Simulation summary

r²SCAN predicts that one fluorine atom introduced into the amorphous W₂N structure (mean over cells, most stable site half filled in equilibrium with ideal F2 gas) (remark: not checked against measurements; a cell of the glass isn't fully settled; a most stable site has a host atom moved to another place, and a lower one may have been missed; the glass itself settled at a site, which makes this unsure; a learned potential made the glass) has a log₁₀ P (gas pressure P in bar) at 25 °C of -99.2, a log₁₀ P (gas pressure P in bar) at 100 °C of -77.6 and a log₁₀ P (gas pressure P in bar) at 400 °C of -39.4.

RPBE on rescaled r2SCAN geometries gives one argon atom introduced into the amorphous Ti₃₅Si₂₂N₄₃ structure (mean over cells, most stable site half filled in equilibrium with ideal Ar gas) (remark: not checked against measurements; a most stable site has a host atom moved to another place, and a lower one may have been missed; a learned potential made the glass) a log₁₀ P (gas pressure P in bar) at 25 °C of 51.0, a log₁₀ P (gas pressure P in bar) at 100 °C of 42.0 and a log₁₀ P (gas pressure P in bar) at 400 °C of 26.1.